[DFT (r2SCAN)] lanthanum uranium sulfide La2US5 (space group Pnma): shear modulus = 38.0 GPa, Young's modulus = 96.9 GPa, Poisson ratio = 0.28, density = 5.94 g/cm³, hydrostatic bulk modulus = 70.9 GPa, universal anisotropy index = 0.14
[DFT (r2SCAN)] AlV2C MAX phase (space group P6_3/mmc): shear modulus = 139 GPa, Young's modulus = 333 GPa, Poisson ratio = 0.20, density = 4.95 g/cm³, hydrostatic bulk modulus = 186 GPa, universal anisotropy index = 0.08 [measured: shear modulus = 116 GPa, Young's modulus = 277 GPa (polycrystal, sound velocity), Poisson's ratio = 0.2 (211 MAX phase), density = 4.8 g/cm³ (211 MAX phase), bulk modulus = 201 GPa (MAX phase)]
[DFT (r2SCAN)] Mg2ZrPd3 intermetallic (space group P-3m1): shear modulus = 31.5 GPa, Young's modulus = 86.7 GPa, Poisson ratio = 0.38, density = 7.53 g/cm³, hydrostatic bulk modulus = 117 GPa, universal anisotropy index = 1.8
[r2SCAN+U] Mn3Cr2NbP6O24 (space group P1): shear modulus = 47.8 GPa, Young's modulus = 127 GPa, Poisson ratio = 0.33, density = 3.54 g/cm³, hydrostatic bulk modulus = 116 GPa, universal anisotropy index = 0.31